Computed values

## K₂AuLiS₂ (C2/m, #12)
r2SCAN+D3(BJ) results
formation enthalpy: -1.10 eV per atom

## Bi3AlS6 (R3m)
r2SCAN+D4 results
remark: doubtful: it includes the strain energy of another functional's geometry
formation enthalpy: -0.60 eV per atom

## VNi₂Al₃ (P4/mmm, #123)
HSE06 results
remark: doubtful: it includes the strain energy of another functional's geometry
formation enthalpy: -0.58 eV per atom

## ScSb₃Se₂Te₄ (R3m, #160)
mBEEF results
remark: doubtful: it includes the strain energy of another functional's geometry
formation enthalpy: -0.46 eV per atom

## YZrB₄ (P6/mmm, #191)
PBEsol results
formation enthalpy: -0.87 eV per atom

## MgZnSSe (P-4m2)
WC results
remark: doubtful: it includes the strain energy of another functional's geometry
formation enthalpy: -1.02 eV per atom

## BaAgGe (P4/nmm)
SOGGA results
formation enthalpy: -0.38 eV per atom

## Mo₃HfCN₃ (P4mm, #99)
PBEsol results
formation enthalpy: -0.57 eV per atom

## LaCuC₂ (Amm2, #38)
BEEF-vdW results
remark: doubtful: it includes the strain energy of another functional's geometry
formation enthalpy: -0.02 eV per atom

## SrCa2LaNi (P4/mmm)
PET-OMat-S (machine-learned potential) results
formation enthalpy: -0.09 eV per atom

## Ag₂Pd₃Zn (P4/mmm, #123)
N12 results
formation enthalpy: -0.28 eV per atom

## YRhPtAu (Pmmm, #47)
r²SCAN results
formation enthalpy: -0.82 eV per atom

## La2YLuO6 (P21/c)
optB86b-vdW results
remark: doubtful: it includes the strain energy of another functional's geometry
formation enthalpy: -3.74 eV per atom

## Cu2CdPbS4 (I-42m)
MS0 results
remark: doubtful: it includes the strain energy of another functional's geometry
formation enthalpy: -0.29 eV per atom

## SrAgZnGa (R3m, #160)
RPA@r2SCAN results
formation enthalpy: -0.24 eV per atom

## Pd₂Au₃In₃ (P-62m, #189)
r²SCAN results
formation enthalpy: -0.37 eV per atom

## ScGe₂SbSe₂S₃ (Cm, #8)
PET-OMat-S (machine-learned potential) results
formation enthalpy: -0.64 eV per atom

## LaAgSi (I-4m2)
MACE-MPA-0 (machine-learned potential) results
formation enthalpy: -0.54 eV per atom

## K2NbSbO6 (Fm-3m)
LDA results
remark: doubtful: it includes the strain energy of another functional's geometry
formation enthalpy: -2.44 eV per atom

## NbNi (P4/mmm, #123)
SOGGA11 results
formation enthalpy: -0.18 eV per atom
experiment: NbNi (phase not stated): formation enthalpy -45.2 kJ/mol

## ordered SnS₁.₅Se₀.₅ (Imm2, #44)
mBEEF results
remark: doubtful: it includes the strain energy of another functional's geometry
formation enthalpy: -0.39 eV per atom

## Nb₂VN₃ (Amm2, #38)
HSE06 results
formation enthalpy: -1.24 eV per atom

## rubidium monosilicide (P3m1, #156)
r2SCAN+D3(BJ) results
formation enthalpy: 0.08 eV per atom

## LiMgVO₄ (Cmcm, #63)
LDA results
remark: doubtful: it includes the strain energy of another functional's geometry
formation enthalpy: -2.80 eV per atom